First-principles data

Within r2SCAN+rVV10, glassy Al0.39La0.37Mg0.24O1.38 (remark: a learned potential made the glass; this method failed its lab check; its conductivities tend to be low) is found to have an Allen–Feldman (AF) thermal conductivity at room temperature of 0.857 W m⁻¹ K⁻¹ and a thermal diffusivity (300 K) of 0.383 mm²/s.
Within r2SCAN+rVV10, amorphous Sn67Al33 oxide (remark: a learned potential made the glass; this method failed its lab check; its conductivities tend to be low) is found to have an Allen–Feldman (AF) thermal conductivity at room temperature of 0.890 W m⁻¹ K⁻¹ and a thermal diffusivity (300 K) of 0.352 mm²/s.
Within r2SCAN+rVV10, glassy Te0.61Se0.15Sb0.14Si0.1 (remark: a learned potential made the glass; this method failed its lab check; its conductivities tend to be low) is found to have an Allen–Feldman (AF) thermal conductivity at room temperature of 0.132 W m⁻¹ K⁻¹ and a thermal diffusivity (300 K) of 0.115 mm²/s.
Within r2SCAN+rVV10, glassy zirconium silicon oxynitride (Si/(Zr+Si) = 0.24, N/(N+O) = 0.32) (remark: a learned potential made the glass; this method failed its lab check; its conductivities tend to be low) is found to have an Allen–Feldman (AF) thermal conductivity at room temperature of 0.954 W m⁻¹ K⁻¹ and a thermal diffusivity (300 K) of 0.405 mm²/s.
Within r2SCAN+rVV10, glassy La0.67Hf0.25Ta0.08O1.7 (remark: a learned potential made the glass; this method failed its lab check; its conductivities tend to be low) is found to have an Allen–Feldman (AF) thermal conductivity at room temperature of 0.750 W m⁻¹ K⁻¹ and a thermal diffusivity (300 K) of 0.337 mm²/s.
Within r2SCAN+rVV10, glassy silicon-hydrogen (71 at.% Si and 29 at.% H, 2.056 g/cc) (remark: a learned potential made the glass; this method failed its lab check; its conductivities tend to be low) is found to have an Allen–Feldman (AF) thermal conductivity at room temperature of 0.549 W m⁻¹ K⁻¹ and a thermal diffusivity (300 K) of 0.322 mm²/s.
Within r2SCAN+rVV10, amorphous Si69Ca31 oxynitride with 52% N (remark: a learned potential made the glass; this method failed its lab check; its conductivities tend to be low) is found to have an Allen–Feldman (AF) thermal conductivity at room temperature of 0.932 W m⁻¹ K⁻¹ and a thermal diffusivity (300 K) of 0.465 mm²/s.
Within r2SCAN+rVV10, glassy silicon-carbon-nitrogen-hydrogen (29 at.% Si, 32 at.% C, 26 at.% N and 13 at.% H, 2.337 g/cc) (remark: a learned potential made the glass; this method failed its lab check; its conductivities tend to be low) is found to have an Allen–Feldman (AF) thermal conductivity at room temperature of 1.03 W m⁻¹ K⁻¹ and a thermal diffusivity (300 K) of 0.558 mm²/s.
Within r2SCAN+rVV10, glassy zirconium scandium oxynitride (Sc/(Zr+Sc) = 0.13, N/(N+O) = 0.49) (remark: a learned potential made the glass; this method failed its lab check; its conductivities tend to be low) is found to have an Allen–Feldman (AF) thermal conductivity at room temperature of 0.989 W m⁻¹ K⁻¹ and a thermal diffusivity (300 K) of 0.421 mm²/s.
Within r2SCAN+rVV10, glassy In0.51Ga0.32Al0.17O1.5 (remark: a learned potential made the glass; this method failed its lab check; its conductivities tend to be low) is found to have an Allen–Feldman (AF) thermal conductivity at room temperature of 0.776 W m⁻¹ K⁻¹ and a thermal diffusivity (300 K) of 0.311 mm²/s.
Within r2SCAN+rVV10, amorphous Ta82Si18 oxide (remark: a learned potential made the glass; this method failed its lab check; its conductivities tend to be low) is found to have an Allen–Feldman (AF) thermal conductivity at room temperature of 0.629 W m⁻¹ K⁻¹ and a thermal diffusivity (300 K) of 0.308 mm²/s.
Within r2SCAN+rVV10, amorphous Ge15S50Te35 (remark: a learned potential made the glass; this method failed its lab check; its conductivities tend to be low) is found to have an Allen–Feldman (AF) thermal conductivity at room temperature of 0.141 W m⁻¹ K⁻¹ and a thermal diffusivity (300 K) of 0.112 mm²/s.
Within r2SCAN+rVV10, glassy Ta0.87Zr0.13O2.43 (remark: a learned potential made the glass; this method failed its lab check; its conductivities tend to be low) is found to have an Allen–Feldman (AF) thermal conductivity at room temperature of 0.693 W m⁻¹ K⁻¹ and a thermal diffusivity (300 K) of 0.314 mm²/s.
Within r2SCAN+rVV10, glassy In0.87Ge0.13O1.57 (remark: a learned potential made the glass; this method failed its lab check; its conductivities tend to be low) is found to have an Allen–Feldman (AF) thermal conductivity at room temperature of 0.759 W m⁻¹ K⁻¹ and a thermal diffusivity (300 K) of 0.312 mm²/s.
glassy Se-Te-Ge (30 at.% Te and 20 at.% Ge, balance Se) was studied in r2SCAN+rVV10 (remark: a learned potential made the glass; this method failed its lab check; its conductivities tend to be low), where its Allen–Feldman (AF) thermal conductivity at room temperature equals 0.124 W m⁻¹ K⁻¹ and its thermal diffusivity (300 K) equals 0.104 mm²/s.
glassy S0.73Ge0.27 was studied in r2SCAN+rVV10 (remark: a learned potential made the glass; this method failed its lab check; its conductivities tend to be low), where its Allen–Feldman (AF) thermal conductivity at room temperature equals 0.178 W m⁻¹ K⁻¹ and its thermal diffusivity (300 K) equals 0.141 mm²/s.